Simulation summary

pristine monoclinic HfO2(-111), Hf atom (in C6H18HfN3; bonded to 3 N, and to 3 O of the surface) of the adsorbed product of the step Hf(NMe2)4 → Hf(NMe2)3* + NMe2*, coverage 0.76 per nm² | PBEsol ΔSCF on r²SCAN+rVV10 geometries (remark: its lab check passed, but had no case like this; its calibration, in a metal, may not carry over; the product may have lower forms; less sure for a transition metal in a compound) | core-level Hf 4f7/2 binding energy (from the vacuum level of the adsorbate-free surface, calibrated to one measured line) 20.83 eV
(101) face of alpha-cristobalite SiO2 carrying 4.9 hydroxyls per square nanometre as single silanols, Hf atom (in Cl2Hf; bonded to 2 Cl, and to 2 O of the surface) of the adsorbed product of the step O-H* + O-HfCl3* → (O)2HfCl2* + HCl (earlier: HfCl4 binds at O-H and loses Cl as HCl), coverage 0.61 per nm² | PBEsol ΔSCF on r²SCAN+rVV10 geometries (remark: its lab check passed, but had no case like this; its calibration, in a metal, may not carry over; the product may have lower forms; less sure for a transition metal in a compound) | core-level Hf 4f7/2 binding energy (from the vacuum level of the adsorbate-free surface, calibrated to one measured line) 22.91 eV